Computed values

Task: estimate the PBEsol on HSE06 geometries result for a Pd-on-Hf substitution in monoclinic HfO2 (charge -3, spin 1/2, about C1 symmetry, nucleus: O with 4 Hf at 2.08 to 2.32 Å, 4.56 Å from the atom with the most spin).
Answer: ¹⁷O isotropic hyperfine coupling constant -4.59 MHz, axial component of the ¹⁷O hyperfine tensor, (A∥ − A_iso)/2 -1.24 MHz, ¹⁷O nuclear quadrupole coupling e²Qq/h -0.67 MHz and Voronoi spin population of the atom 0.009 electrons

Q: What does DD-PBE0 on HSE06 geometries give for the complex formed by a Ti-on-Zr substitution and a Si-on-Zr substitution in monoclinic ZrO2 in P21/c (charge +1, spin 1/2, about C1 symmetry, nucleus: O with 3 Zr at 2.12 to 2.24 Å and 1 O at 2.14 Å, with the most spin) (remark: a lower, rearranged state exists)?
A: The ¹⁷O isotropic hyperfine coupling constant is -75.4 MHz, the axial component of the ¹⁷O hyperfine tensor, (A∥ − A_iso)/2 is -87.8 MHz, the ¹⁷O nuclear quadrupole coupling e²Qq/h is -8.08 MHz and the Voronoi spin population of the atom is 0.548 electrons.